{"formula": "orthorhombic Rh5Ti", "sg": "Cmmm", "xc": "r²SCAN", "bulk elastic modulus [GPa]": 259}
{"formula": "Ti4AgAu", "sg": "P4/mmm", "xc": "r²SCAN", "bulk elastic modulus [GPa]": 133}
{"formula": "triclinic HoTe2O5Cl", "sg": "P-1", "xc": "r²SCAN+rVV10", "bulk elastic modulus [GPa]": 39}
{"formula": "orthorhombic AlRu6Ti5", "sg": "Immm", "xc": "r²SCAN", "bulk elastic modulus [GPa]": 230}
{"formula": "orthorhombic ZrSc2N3", "sg": "Immm", "xc": "r²SCAN", "bulk elastic modulus [GPa]": 231}
{"formula": "orthorhombic Ti2HfN2", "sg": "Immm", "xc": "r²SCAN", "bulk elastic modulus [GPa]": 213}
{"formula": "monoclinic K2C6O4Br2·2H2O", "sg": "P21/c", "xc": "r²SCAN+rVV10", "bulk elastic modulus [GPa]": 24}
{"formula": "BaSi2-type strontium digermanide", "xc": "r²SCAN", "bulk elastic modulus [GPa]": 36}